DFT results

| crystal | case | functional | remark | result |
|---|---|---|---|---|
| clean Ge(100)-p(2×2) with buckled dimers | I atom (bonded to Hf) of intact adsorbed HfI4, areal coverage of 0.78 per square nanometer | HSE06 ΔSCF on r²SCAN+rVV10 geometries | its lab check passed, but had no case like this; less sure, as electrons probably drifted into a level that the hole pulls down; a charge-transfer final state, so the main line may lie higher | binding energy E_b of the iodine 3d5/2 level with respect to the vacuum level of the surface without adsorbates (calibrated to one measured line) 624.55 eV |
| CoSi2(111) without adsorbates, its outer trilayer consisting of one Co plane between two Si planes | I atom (bonded to Si and Co of the surface; one of 2 alike) of reacted SiI4 (split into I2Si (on Co and Si) and 2 × I (on Co and Si)), areal coverage of 0.91 per square nanometer | RPBE ΔSCF on r²SCAN+rVV10 geometries | its lab check passed, but had no case like this; other products may be lower | binding energy of the I 3d5/2 photoemission line (zero at the Fermi level, calibrated using one measured line) 619.57 eV |